Simulation summary

## amorphous phase of In-Ga-Zn-O with 5:1:3 cation stoichiometry, Ga atom (with a share of the trapped electrons; neighbours O at 1.84, 1.91 and 1.92 Å; nearest metal In at 2.84 Å; 1.83 Å from the defect) at an O vacancy (charge 0; the missing O was bonded to 2 In, 1 Ga and 1 Zn; nearest metals Ga at 1.8 Å, In at 2.1 Å, In at 2.1 Å, Zn at 2.5 Å and Ga at 3.5 Å)
r2SCAN results
remark: such values missed their lab check; a learned potential made the glass
quadrupole coupling C_Q of ⁷¹Ga: -18.2 MHz
field-gradient asymmetry η: 0.59

## Sc-doped layered hexagonal AlN (8.33% of cation sites, layers held flat), σ = 0, single SQS configuration, Al44Sc4N48
LDA results
lattice constant a: 3.311 Å
lattice constant c: 4.130 Å

## La,Gd-codoped polar orthorhombic (Pca2_1) ZrO2 with La on 3.12% and Gd on 3.12% of the cation sites and compensating vacancies on 1.56% of the O sites, σ = 0, single SQS configuration, Zr30LaGdO63
r2SCAN+rVV10 results
remark: not checked against measurements
lattice constant a: 5.291 Å
lattice constant b: 5.079 Å
lattice constant c: 5.118 Å

## Br–Mo pair (neutral atoms, isolated), lowest potential curve found, separated-atom asymptote set to zero
scalar-relativistic LDA results
remark: not checked against measurements
interaction energy (1.3 Å apart): 47.02 eV
interaction energy (1.4 Å apart): 29.40 eV
interaction energy (1.5 Å apart): 17.91 eV
interaction energy (1.6 Å apart): 10.15 eV
interaction energy (1.8 Å apart): 1.427 eV
interaction energy (2 Å apart): -2.411 eV

## substitutional O on the B site next to V_N in suspended monolayer h-BN
dielectric-dependent range-separated hybrid r2SCAN results
remark: the same atoms are lower as another defect; the conduction band edge is a weakly bound state; such values missed their lab check
transition level below conduction band (+1/0): 6.46 eV
transition level below conduction band (0/-1): 1.48 eV

## acidic Si–O hydrolysis by H3O⁺(aq) in borosilicate glass modeled as the SiF3–OB(OH)2 cluster, 3 added explicit waters, c(etchant) = 1 mol/L, along the associative path
LC-ωPBE-D3(BJ)/SMD//B3LYP-D4 results
remark: this method missed its lab check; no saddle was found, so a constrained structure stands in for it; probably too high, as the hydronium must stay beside the bond
Gibbs energy of the first transition state relative to the separated reactants (Si-O forms, 25 °C): 49.2 kJ/mol

## diamond-cubic Ge in Fd-3m, Ni in an interstitial position, lowest-energy configuration for each charge state
HSE06 results
change in formation energy at a hydrostatic volume change of -1.5% (charge 0): 48 meV
change in formation energy at a hydrostatic volume change of +1.5% (charge 0): -44 meV
change in formation energy at -2% biaxial strain in the (001) plane in the most favourable orientation (charge 0): 84 meV
change in formation energy at +2% biaxial strain in the (001) plane in the most favourable orientation (charge 0): -77 meV
change in formation energy at -1% strain under uniaxial stress along [110] in the most favourable orientation (charge 0): 12 meV
change in formation energy at +1% strain under uniaxial stress along [110] in the most favourable orientation (charge 0): -29 meV

## alpha-quartz SiO2 in P3_221, defect pair of F in an interstitial position and C at the O position, charge 0, spin 1/2, about C1 symmetry, nucleus: O with 2 Si at 1.61 to 1.62 Å, 3.47 Å from the atom with the most spin
HSE06 results
isotropic ¹⁷O hyperfine coupling a: -1.99 MHz
axial ¹⁷O hyperfine coupling b (A∥ = a + 2b): -0.56 MHz
quadrupole coupling eQVzz/h of ¹⁷O: -5.44 MHz
field-gradient asymmetry η: 0.22
net spin on the atom (in its Voronoi cell): 0.006 electrons
net p spin on the atom (in its PAW sphere): 0.002 electrons

## dissociative electron attachment to gas-phase NO yielding O⁻ and N
CCSD(T)//ωB97X-D3(BJ) results
remark: not checked against measurements
thermochemical threshold energy at 0 K: 4.96 eV

## clean RuAl(110), etch step XeF2(g) → F (on 2 Al) + XeF (on 1 Ru) (XeF2 breaking its Xe-F bond), surface unit cell of 1.00 nm²
r2SCAN+rVV10 results
remark: not checked against measurements; no saddle was found; r2SCAN+rVV10's magnetism here may be an artefact
activation barrier (from the start of the path): 0.00 eV

## reaction Si2H6* → 2 SiH3* on Si/Ti-terminated C54-TiSi2(131) (axes a < b < c)
RPBE//rev-vdW-DF2 results
remark: not checked against measurements
reaction energy (each species adsorbed separately): -1.27 eV

## amorphous HfO2 with 6.7 OH/nm², reaction O-H* + Hf(NMe2)4 → O-Hf(NMe2)3* + HNMe2 (Hf(NMe2)4 = tetrakis(dimethylamido)hafnium) at a full inhibitor layer of ethanol (bound by EtOH + OH* → C2H5O* + H2O; 5.9 per nm²), less one molecule per cell,, 1.19 nm² surface unit cell
r2SCAN+rVV10 results
remark: not checked against measurements; one patch of a glass that a learned potential made; the separated products may be too high
reaction energy (from the separated reactants to the separated products): -0.07 eV